Calculated properties

## In-doped wurtzite GaN with In on 8.33% of cation sites, (0001) film, -1% epitaxial strain, one Ga$_{44}$In$_{4}$N$_{48}$ SQS supercell, single-domain state
DFT-PBEsol results
remark: not checked against measurements
piezoelectric constant e33: 0.68 C/m²
piezoelectric constant e31: -0.55 C/m²
piezoelectric constant e15: -0.36 C/m²
piezoelectric constant e31,f of a clamped film: -0.72 C/m²

## wurtzite ZnO alloyed with Na and Ga at 16.7% and 16.7% of the cation sites, respectively, stress-free, Zn$_{32}$Na$_{8}$Ga$_{8}$O$_{48}$ SQS supercell, one configuration, monodomain
hybrid DFT (HSE06) results
remark: not checked against measurements
piezoelectric constant e33: 0.99 C/m²
piezoelectric constant e31: -0.46 C/m²
piezoelectric constant e15: -0.36 C/m²
piezoelectric constant e31,f of a clamped film: -0.94 C/m²